Computed values

compound & system & functional & remark & result \\
\hline
hydroxylated monoclinic HfO2(-111), with 2.3 terminal OH and 2.3 bridging OH per nm² & recoil ejection of Hf from the surface, kick along the outward normal to the Hf atom, which has 6 Hf-O bonds to the surface and lies 2.28 Å below the highest atom, 1.31 nm² cell at 0 K, one trajectory after a recoil of 22.24 eV, the departing fragment being the kicked atoms with any ligands that hung on them, less any that have broken away & r2SCAN molecular dynamics & may be off, as the trajectory didn't conserve energy well & surface-normal kinetic energy of the escaping fragment at 11.8 fs 19.94 eV; surface-normal kinetic energy of the escaping fragment at 22.3 fs 16.39 eV; surface-normal kinetic energy of the escaping fragment at 34.3 fs 12.65 eV; surface-normal kinetic energy of the escaping fragment at 49.3 fs 9.21 eV; surface-normal kinetic energy of the escaping fragment at 65.8 fs 7.75 eV; surface-normal kinetic energy of the escaping fragment at 85.3 fs 4.81 eV \\
surface obtained by adding 9.1 H atoms per nm² to bare Cu(111) & recoil ejection of CuH from the surface, CuH incl. shared ligands, outward surface-normal recoil of 5.359 eV (one trajectory), 9 Cu-Cu, 1 Cu-H, 2 H-Cu surface bonds, Cu 0.93 Å below the top atom, 0.66 nm² cell, 0 K, fragment: kicked atoms plus attached ligands, detached ones removed & r2SCAN molecular dynamics & - & surface-normal kinetic energy of the escaping fragment at 136.15 fs 0.41 eV; surface-normal kinetic energy of the escaping fragment at 188.49 fs 0.22 eV \\
amorphous Al$_{2}$O$_{3}$ with surface OH, after rearrangement & recoil ejection of Al(OH) from the surface, one trajectory at 0 K in a 1.11 nm² cell, Al(OH) recoiling as a unit along the outward normal with 17.14 eV, with 3 Al-O bonds to the surface and Al 1.63 Å under the highest atom, departing fragment: kicked atoms with clinging ligands, less any broken away & r2SCAN molecular dynamics & a learned potential made the glass & surface-normal kinetic energy of the escaping fragment at 83.8 fs 0.69 eV \\
ML MoS$_{2}$:Cl (Cl in place of S, 8.6 per nm²) & recoil ejection of MoCl from the surface, collective outward surface-normal recoil of 12.84 eV on MoCl with its co-shared ligands, 3 Mo-S, 2 Mo-Cl and 2 Cl-Mo substrate bonds, Mo 1.97 Å below the highest atom, 1.40 nm² cell, 0 K, one trajectory, ejecta = kicked atoms and ligands that came along, less those that separated & r2SCAN molecular dynamics & - & surface-normal kinetic energy of the escaping fragment at 147.56 fs 1.96 eV; surface-normal kinetic energy of the escaping fragment at 177.28 fs 1.26 eV; surface-normal kinetic energy of the escaping fragment at 219.75 fs 0.67 eV; surface-normal kinetic energy of the escaping fragment at 270.71 fs 1.05 eV; surface-normal kinetic energy of the escaping fragment at 314.7 fs 0.57 eV; surface-normal kinetic energy of the escaping fragment at 369.91 fs 0.72 eV \\